Simulation summary

With PBEsol, we obtain for a 2D sheet of WMoTe₂SSe (remark: doubtful) an electron affinity of 3.75 eV.